crystal & system & method & remark & quadrupole coupling C_Q of ⁷¹Ga [MHz] \\
\hline
amorphous InGaZnO4 of low density (4.75 g/cm³) & Ga atom (bonded to 4 O; 2.95 Å from the defect) at an O vacancy holding two H (charge 0; as two H on metals; the missing O was bonded to 1 In, 1 Ga and 1 Zn; nearest metals Ga at 2.0 Å, Zn at 2.2 Å, In at 2.2 Å, Ga at 3.0 Å and Zn at 3.7 Å) & LAK on r²SCAN geometries & such values missed their lab check; a learned potential made the glass & -12.3 \\